MoNi5 [Cmmm], at 4 GPa by DFT-HSE06 → computed band gap 0.00 eV
GaMoO4F [P4/nmm], at 4 GPa by SevenNet-0 (machine-learned potential) → lowest optical phonon at the zone centre (negative if imaginary) -94.96 cm⁻¹
Nb2CN [P63/mmc] by DFT-r2SCAN → volume 11.2 Å³ per atom
ZrSc7Bi4 [I-42m] by PET-OMat-S (machine-learned potential) → lowest optical phonon at the zone centre (negative if imaginary) 48.66 cm⁻¹
In3P2 [R-3m], on the lattice of In3As2 by DFT-r2SCAN → mean distance to the nearest neighbour 2.770 Å, mean distance from the P site to its 6 nearest neighbours 2.799 Å
Mg2CoSn [P63/mmc], +1% uniaxial strain along [11-20] by DFT-HSE06 → computed band gap 0.00 eV
ScAlO3 [P21/m] by DFT-r2SCAN (remark: without LO-TO splitting) → highest zone-center phonon 812 cm⁻¹
ordered Sn0.4Si0.4Ge0.2 [R3m], -2.4% uniaxial strain along [0001] by DFT-PBEsol → volume 25.7 Å³ per atom
Mg4BiSbN6 [Cm] by DFT-r2SCAN → static dielectric constant 10.0
CdRhF6 [R-3] by DFT-r2SCAN (remark: without LO-TO splitting) → highest zone-center phonon 605 cm⁻¹
InGa2BSb4 [R3m] by MACE-MPA-0 (machine-learned potential) → lowest optical phonon at the zone centre (negative if imaginary) 31.11 cm⁻¹
Ba2CoAuN [P4/mmm] by DFT-r2SCAN → lattice constant a 5.754 Å, lattice constant c 3.532 Å, density 7.733 g/cm³, mean distance to the nearest neighbour 2.532 Å
MgZnS2 [I-42d], +1% uniaxial strain along [110] by DFT-HSE06 → mean transverse strain -0.329 %
ZrSn2Se4Te2 [P3m1] by HSE06+D3(BJ) → density of states within about 0.2 eV of the Fermi level 0.086 states/eV per atom
InAl2P2Sb [I-4m2], at 2 GPa by r2SCANh → computed band gap 1.75 eV
SrAu2Sn [R-3m] by DFT-r2SCAN → volume 25.6 Å³ per atom
GaAsSiO [P4/nmm] by DFT-HSE06 → density of states within about 0.2 eV of the Fermi level 0.149 states/eV per atom
Ba2InO3Br [P4/nmm], +2% biaxial strain in the (001) plane, other dimensions held by PBEsol+D3(BJ) → energy relative to the unstrained cell 9.543 meV/atom, mean in-plane stress, positive in tension 3.714 GPa
Mn2CoGa [P4mm], on the lattice of Mn2CoAl by DFT-r2SCAN → mean distance to the nearest neighbour 2.522 Å, mean distance from the Ga site to its 14 nearest neighbours 2.726 Å
HfAgZn2 [Fm-3m] by DFT (LDA) → lowest optical phonon at the zone centre (negative if imaginary) 132.2 cm⁻¹
NaBaSb [F-43m] by vdW-DF-C09 → formation energy -0.84 eV per atom
La2OS2 [Ibam] by r2SCAN+D3(BJ) (remark: doubtful: it includes the strain energy of another functional's geometry) → formation energy -3.05 eV per atom
BeCd3STe3 [P3m1] by DFT-r2SCAN → formation energy -0.43 eV per atom
ordered Sn0.375Si0.375Ge0.25 [Cm] by DFT (LDA) → density of states within about 0.4 eV of the Fermi level 0.066 states/eV per atom, energy of mixing from Si3Ge and Sn3Ge in the C2/m structure 85.81 meV/atom
Al6PAs4Sb [P3m1], on the lattice of Ga6PAs4Sb by DFT-r2SCAN → mean distance to the nearest neighbour 2.453 Å, mean distance from the Al site to its 4 nearest neighbours 2.475 Å
CsKAgSb [P21/m], -2.4% biaxial strain in the (001) plane by DFT-r2SCAN → computed smallest direct gap 1.283 eV
NaNbF6 [Fm-3m], on the lattice of InNbF6 by evGW0@PBEsol → computed smallest direct gap 11.58 eV
Ca2AuIn [P4/mmm] by OFR2 → density of states within about 0.2 eV of the Fermi level 0.594 states/eV per atom
C15 LaRh2 [Fd-3m] by PBEsol+DMFT → largest lasting moment of a d shell in the paramagnet 0.051 μB, largest instantaneous moment of a d shell 1.250 μB, mass enhancement of the quasiparticles 1.144
TaMnRu2 [P4/mmm] by MACE-MPA-0 (machine-learned potential) → bulk modulus 247 GPa
BaMo2O4 [Imma] by WC (remark: doubtful: it includes the strain energy of another functional's geometry) → formation energy -1.90 eV per atom
PtS2Cl2 [C2/m] by PET-MAD-S 1.6+D3(BJ) (machine-learned potential) → lowest optical phonon at the zone centre (negative if imaginary) 96.56 cm⁻¹